Computed values

When a (0 1 0) slab of hafnium zirconium nitride (HfZr4N5) in Immm, no. 71 (t_film = 9.1 Å) is calculated with vdW-DF (remark: doubtful: it includes the strain energy of another functional's geometry), the surface formation energy is 1.5 J/m2.